We ran r²SCAN+U on Fe3V2O8 [Cmce] and found that its rigidity modulus is 48 GPa and its Young's modulus of elasticity is 126 GPa.

When Al9P [Cmcm] is calculated with r2SCAN meta-GGA, the formation energy from the elements is -0.08 eV per atom.

We ran r2SCAN meta-GGA on AlFeMnNb (2 1 0) [F-43m] and found that its work function is 4.04 eV.

When Al2Ga2ZnAs4S [R3m] is calculated with HSE06 hybrid DFT, the theoretical band gap is 1.67 eV.

When Cr3Ti3Ge2Si [P-62m] is calculated with r2SCAN meta-GGA, the rigidity modulus is 95 GPa and the Young's modulus of elasticity is 228 GPa.

When MoTi2As5 [Cm] is calculated with r²SCAN+rVV10, the cell volume per atom is 17.3 Å³/atom.

When SnAlCo2Fe2NbZr [P-4m2] is calculated with r²SCAN+rVV10, the magnetization M is 0.00 μ_B/atom.

We ran r²SCAN+rVV10 on Ga2Ge3Bi5 [Pm] and found that its cell volume per atom is 30.5 Å³/atom.

We ran HSE06 hybrid DFT on NiMn2Te4 [P21/c] and found that its theoretical min. direct gap is 1.85 eV and its theoretical energy gap including spin-orbit interaction is 1.66 eV.

We ran r²SCAN+U+rVV10 on RuNiCl6 [R3] and found that its formation energy from the elements is -0.83 eV per atom.

When NiScAs [F-43m] is calculated with r2SCAN meta-GGA, the magnetization M is 0.00 μ_B/atom.

We ran r2SCAN meta-GGA on NbLaO3 [P-1] and found that its cell volume per atom is 14.3 Å³/atom.